[r²SCAN+rVV10 with spin–orbit coupling] adsorbed As atom on an isolated single layer of 2D arsenic in the buckled honeycomb phase (remark: depends on the cell's size; such values missed their lab check): transition level above valence band (+1/0) = -0.30 eV, transition level below conduction band (+1/0) = 2.09 eV, transition level relative to the vacuum level (+1/0) = -5.84 eV, transition level above valence band (0/-1) = 1.32 eV, transition level below conduction band (0/-1) = 0.48 eV, transition level relative to the vacuum level (0/-1) = -4.23 eV
[r²SCAN with HSE06 band edges] cubic Dy2O3 (space group Ia-3), Si_O (remark: an unsure finite-size correction; the host's gap may be too narrow; the carriers probably lie mostly on the host's atoms; 4f levels left out): transition level above valence band (+4/+3) = 3.27 eV, transition level below conduction band (+4/+3) = 2.19 eV
[r²SCAN+rVV10 with spin–orbit coupling] single Se adatom on a freestanding 1T-HfSe2 monolayer (remark: one charge is never the lowest in HSE06 (negative U); such values missed their lab check): transition level above valence band (+2/+1) = -0.64 eV, transition level below conduction band (+2/+1) = 1.42 eV, transition level relative to the vacuum level (+2/+1) = -6.35 eV, transition level above valence band (+1/0) = -0.67 eV, transition level below conduction band (+1/0) = 1.46 eV, transition level relative to the vacuum level (+1/0) = -6.39 eV
[DD-RSH-CAM] cubic C (space group Fd-3m), O_C: transition level above valence band (+2/+1) = 0.48 eV, transition level below conduction band (+2/+1) = 5.08 eV, transition level above valence band (+1/0) = 2.15 eV, transition level below conduction band (+1/0) = 3.41 eV, transition level above valence band (0/-1) = 4.29 eV, transition level below conduction band (0/-1) = 1.27 eV; vs experiment: C60 (Fm-3m): defect level below the conduction band = 0.3 eV (film, for O, acceptor-like recombination centre)
[G0W0 from r²SCAN + r²SCAN relaxation energies] tetragonal GeSi3 (space group P-4m2), Ta_i, an ordered alloy (remark: a lower state may be missing; spin-orbit coupling matters here, and is left out; less sure for a partly filled d or f shell; not converged with the cell's size; not checked against measurements): transition level above valence band (+1/0) = 0.54 eV
[r²SCAN] substitutional nitrogen impurity (N_O) in amorphous In-Ga-Zn-O of composition In:Ga:Zn = 5:1:6, at an O site originally bonded to Zn at 2.02 Å, Zn at 2.03 Å, In at 2.17 Å, In at 2.19 Å (remark: a learned potential made the glass; not checked against measurements, and a related check on crystals missed; one site in one model; in a larger cell the conduction band may take its electrons): transition level above valence band (+1/-1) = 0.84 eV
[dielectric-dependent range-separated hybrid r²SCAN] Hf_S in free-standing monolayer 2H-MoS2 (remark: a charge is only barely stable; such values missed their lab check): transition level above valence band (0/-1) = 2.73 eV, transition level below conduction band (0/-1) = 0.02 eV, transition level relative to the vacuum level (0/-1) = -3.93 eV
[DD-r²SCAN] beta-Si3N4, (V_N + V_Si) complex, in its lowest form at each charge (remark: not checked against measurements): transition level above valence band (0/-1) = 2.00 eV, pressure coefficient of the transition level's height above the valence band (0/-1) = -84 meV/GPa, pressure coefficient of the transition level's depth below the conduction band (0/-1) = 98 meV/GPa
[dielectric-dependent range-separated hybrid r²SCAN] P on Se's site in free-standing monolayer SnSe (puckered) (remark: a shallow level, mostly set by the cell's size; depends on the cell's size; such values missed their lab check): transition level above valence band (0/-1) = 0.55 eV, transition level below conduction band (0/-1) = 1.64 eV, transition level relative to the vacuum level (0/-1) = -4.53 eV
[DD-r²SCAN] wurtzite GaN, Au_Ga, net spin 3 μB at charge +1 and 2 μB at charge 0: transition level above valence band (+1/0) = 1.08 eV, transition level below conduction band (+1/0) = 2.61 eV
[dielectric-dependent range-separated hybrid r²SCAN] single O adatom on a freestanding 1T-HfS2 monolayer (remark: the same atoms are lower as another defect; such values missed their lab check): transition level above valence band (+2/0) = 0.51 eV, transition level below conduction band (+2/0) = 2.54 eV, transition level relative to the vacuum level (+2/0) = -6.98 eV
[DD-r²SCAN] CuAu-I ordered InGaAs2 (space group P-4m2), (Si_In + V_Ga) complex, an ordered alloy, in its lowest form at each charge (remark: not checked against measurements): transition level above valence band (-1/-2) = 0.38 eV, pressure coefficient of the transition level's height above the valence band (-1/-2) = -6 meV/GPa, pressure coefficient of the transition level's depth below the conduction band (-1/-2) = 105 meV/GPa
[r²SCAN] aluminum interstitial in amorphous Si4O5N2, mean over cells' lowest sites (remark: not checked against measurements; a learned potential made the glass; charge or spin leaves the guest in some cells): transition level above valence band (+3/+2) = 0.07 eV, transition level above valence band (+2/+1) = 0.13 eV, transition level above valence band (+1/0) = 2.41 eV
[rev-vdW-DF2] Pb_S in free-standing monolayer 2H-WS2 (remark: such values missed their lab check): transition level above valence band (0/-1) = 1.39 eV, transition level below conduction band (0/-1) = 0.48 eV, transition level relative to the vacuum level (0/-1) = -4.54 eV, transition level above valence band (-1/-2) = 2.44 eV, transition level below conduction band (-1/-2) = -0.57 eV, transition level relative to the vacuum level (-1/-2) = -3.49 eV
[HSE06] zinc-blende InP, O_P, in its lowest form at each charge: transition level above valence band (+1/0) = 1.13 eV, pressure coefficient of the transition level's height above the valence band (+1/0) = 3 meV/GPa, pressure coefficient of the transition level's depth below the conduction band (+1/0) = 85 meV/GPa
[DD-r²SCAN] baddeleyite-type HfO2, (Sn_Hf + V_O) complex, on the O site with 3 Hf neighbours at a mean 2.08 Å, net spin 1 μB at charge +1 and 0 μB at charge 0 (remark: one charge is never the lowest (negative U)): transition level above valence band (+1/0) = 3.27 eV, transition level below conduction band (+1/0) = 3.31 eV